At the r2SCAN+rVV10 level, the Zn_6 cluster on a 1T-HfS2 monolayer (lowest flat-lying form) shows a shortest Zn-Zn distance in the cluster of 2.43 Å, a distance to the nearest surface S atom of 2.55 Å, a Q_Bader of the cluster of 1.45 e, a net Hirshfeld spin moment of the cluster of 0.0 μ_B and a metal–support adhesion energy of the whole cluster, with the free cluster held in its adsorbed shape (positive if bound) of 4.52 eV.
At the r2SCAN+rVV10 level, a 5-atom Zn cluster on Cu(111) (lowest heaped or upright form) shows a shortest Zn-Zn distance in the cluster of 2.48 Å, a distance to the nearest surface Cu atom of 2.41 Å, a Q_Bader of the cluster of 0.57 e, a net Hirshfeld spin moment of the cluster of 0.0 μ_B and a metal–support adhesion energy of the whole cluster, with the free cluster held in its adsorbed shape (positive if bound) of 6.86 eV.
According to r2SCAN+rVV10, Zn_6 on Si(100)-(2×1) fully terminated by H at one H per dimer atom (lowest flat-lying form) (remark: a lower flat form between the capping groups may have been missed; the flat form isn't level) has a shortest Zn-Zn distance in the cluster of 2.57 Å, a distance to the nearest surface H atom of 2.13 Å, a Q_Bader of the cluster of 0.23 e, a net Hirshfeld spin moment of the cluster of 0.0 μ_B and a metal–support adhesion energy of the whole cluster, with the free cluster held in its adsorbed shape (positive if bound) of 1.06 eV.
At the r2SCAN+rVV10 level, a 5-atom Zn cluster on bare GaAs(110) (lowest flat-lying form) (remark: the flat form isn't level) shows a shortest Zn-Zn distance in the cluster of 2.37 Å, a distance to the nearest surface Ga atom of 2.42 Å, a Q_Bader of the cluster of 0.84 e, a net Hirshfeld spin moment of the cluster of 0.0 μ_B and a metal–support adhesion energy of the whole cluster, with the free cluster held in its adsorbed shape (positive if bound) of 4.92 eV.